We ran rev-vdW-DF2 on the reaction AlH3* + ScI3* → AlH3I* + ScI2* on Al/Sc-terminated Al3Sc(111) (remark: this method puts whole depositions too far uphill; a pose with a barely broken bond is lower) and found that its reaction energy for separately adsorbed reactants and products is 1.48 eV. We ran transition-state theory on ωB97M-V//r²SCAN+rVV10 on methylsilane adsorbed on amorphous Si3N4 surface with 4.3 NH2 nm⁻² and 4.3 NH nm⁻² (A = 1.16 nm², P = 10 Pa) (remark: not checked against measurements; one patch of a glass that a learned potential made; the slab has a lower form) and found that its common logarithm of the fraction of sites occupied by the intact molecule at equilibrium at 250 °C, disregarding reactions is -7.8. We ran HSE06 ΔSCF on r²SCAN+rVV10 geometries on a surface O atom (bonded to Si, and to Mo of the adsorbate; 0.2 Å below the adsorbate-free surface's top heavy atom) beside reacted MoOCl4 (inserted into a surface Si-O bond) on dried a-SiO2 slab with a free OH coverage of 1.4 nm⁻² and strained Si exposed at the surface (adsorbed at an areal density of 0.69/nm²) (remark: its lab check passed, but had no case like this; one small patch, and a learned potential made the glass; the surface is metastable, as it has a lower form; other products may be lower) and found that its O 1s core-level binding energy (CLBE, from the surface's pre-adsorption vacuum level, aligned to one measured peak) is 537.56 eV and its O 1s CLS relative to the substrate component is -0.60 eV. When an O vacancy near the interface of amorphous HfO2 on amorphous In3GaZn2O8 (0.5 Å into the amorphous In3GaZn2O8 from interface 2, total charge +2, reaction: H in the O vacancy + H on a nearby anion → the vacancy + H2) is calculated with r²SCAN + harmonic transition-state theory (remark: one path at one site in one model; only H's modes are counted, with one too many at the saddle; no tunnelling; not checked against measurements), the H/D KIE for the forward step at 125 °C is 1.7 and the H/D KIE for the forward step at 400 °C is 1.3. When one Pb atom on unsupported monolayer h-BN with a four-atom pore (one B and its three neighbours missing) is calculated with RPBE on r²SCAN+rVV10 geometries (remark: the same calculation in r2SCAN+rVV10 missed its lab check; the path didn't fully converge), the relative energy of the permeation transition state (reference: isolated atom) is 3.07 eV and the energy relative to an adatom on the pristine sheet at the transition state for passing through is 3.09 eV. When gaseous HOCl⁺ (doublet, cation of: hypochlorous acid) is calculated with ωB97X-D3(BJ), the ω_harm (mode 1 of 3, numbered by increasing wavenumber) is 991 cm-1, the ω_harm (mode 2 of 3, numbered by increasing wavenumber) is 1275 cm-1 and the ω_harm (mode 3 of 3, numbered by increasing wavenumber) is 3516 cm-1. We ran ωB97M-V/SMD//B3LYP-D4 on the aqueous cleavage of the B-N bond of B(OH)2-NHBH2 (a cluster model of boron nitride) by HF2⁻ (3 added explicit waters, c(etchant) = 1 mol/L, along the associative path) (remark: this method missed its lab check) and found that its electronic energy of the post-reaction complex with respect to the separated reactants is -89.3 kJ mol⁻¹. We ran r²SCAN on Y-substituted polar orthorhombic Hf0.5Zr0.5O2 with Y on 6.25% of cation sites and 1.56% of the O sites vacant to compensate it (ε_biax = +3%, (111) film, one Hf15Zr15Y2O63 SQS, monodomain, axes: 1 long, 3 along P (P = 0 in fluorite)) (remark: not checked against measurements; the polar phase is strongly distorted) and found that its effective piezoelectric coefficient d33,f of a clamped film along the film normal is 2.66 pm/V. We ran r²SCAN+rVV10 on the reaction HF(g) → HF(surface, split or whole) on Si(111), with one H on each top Si atom, after adsorbing 0.9 HF per nm² (1.15 nm² cell) (remark: this method missed its lab check on metals; a rebuilt layer, which a real surface needn't reach) and found that its mean energy change of the reaction on going from zero to this coverage is -0.48 eV. We ran RPBE on the Mo monomer on a monolayer of Ru strained pseudomorphically to Ta(110) (remark: the same calculation in r2SCAN+rVV10 missed its lab check on metal adatoms; the adatom is metastable, as it's lower once it enters or rearranges the surface; the clean slab's structure differs between functionals; the added element's arrangement is assumed) and found that its Ead, free-atom reference (negative for exothermic adsorption) is -4.961 eV. When the gas-phase dissociative ionization e⁻ + Si(nBu)F3 → Si(nBu)F2⁺ + F + 2 e⁻ is calculated with r²SCAN-D4//ωB97X-D3(BJ) (remark: not checked against measurements), the Eth (thermochemical, 0 K) is 13.89 eV. When the coherent twin interface on the (111) plane in cubic BAs in F-43m (rotation-type twin, free-carrier density 2×10²⁰ h⁺/cm³) is calculated with HSE06 on r²SCAN geometries (remark: not checked against measurements; the cell has little or no gap), the fault energy per unit area is 14.0 mJ/m².